DFT results

Calculations on monoclinic Bi7La8Ca8Ba8AsO48 [C2/m, no. 12] with r2SCANh yield an energy of formation of -2.6 eV/atom.

With HSE06+D3, we obtain for cubic ordered In0.75Al0.25As [P-43m, no. 215] an energy of formation of -0.3 eV/atom.

With DFT-r2SCAN, we obtain for monoclinic ZrZnCuTe3 [C2/m, no. 12] an energy of formation of -0.6 eV/atom.

With DFT-r2SCAN, we obtain for monoclinic Al2La5 [C2/c, no. 15] an energy of formation of -0.2 eV/atom.

With DFT-r2SCAN, we obtain for monoclinic WLaBO6 [P2_1, no. 4] an energy of formation of -2.9 eV/atom.

With DFT-r2SCAN, we obtain for Sr3HfSn12O16 [P1] an energy of formation of -1.8 eV/atom.

Calculations on trigonal Ti3Hf2N4 [P-3m1, no. 164] with DFT-r2SCAN yield an energy of formation of -1.8 eV/atom.

With DFT-r2SCAN, we obtain for Sc8CoNi2 [C2/m] an energy of formation of -0.2 eV/atom.

With r2SCAN+rVV10, we obtain for tetragonal InAuTe2 [I-42m, no. 121] an energy of formation of -0.3 eV/atom.

With r2SCAN+rVV10, we obtain for orthorhombic CuBiSe [Pnma, no. 62] an energy of formation of -0.1 eV/atom.

With DFT-r2SCAN, we obtain for ReRu3 [P63/mmc] an energy of formation of -0.1 eV/atom.

Calculations on monoclinic Zn8Ge8Sb15O [C2, no. 5] with HSEsol yield an energy of formation of 0.0 eV/atom.

With DFT-r2SCAN, we obtain for Nb2W3 [I4/mmm] an energy of formation of -0.1 eV/atom.

With DFT-r2SCAN, we obtain for orthorhombic SnV3 [Cmcm, no. 63] an energy of formation of -0.1 eV/atom. As measured, SnV3 (cubic, Pm-3n) has a formation enthalpy of -66.9 kJ/mol (298 K).

With r2SCAN+rVV10, we obtain for tetragonal Nb5Na2O9 [P4/mmm, no. 123] (ISPIN = 1) an energy of formation of -2.5 eV/atom.

Calculations on monoclinic Pb2SiSe4 [P2_1/c, no. 14] with r2SCAN+rVV10 yield an energy of formation of -0.6 eV/atom.